Cu7SrF12 [Immm] by r2SCAN+U -> theoretical energy band gap 0.0 eV
Cs2RhBr2Cl4 [I4/mmm] by HSE06 -> theoretical energy band gap 0.8 eV
Bi2InAu9 [P-1] by HSE06 -> theoretical energy band gap 0.0 eV
CsTe4 [P21/c] by HSE06 -> theoretical energy band gap 0.9 eV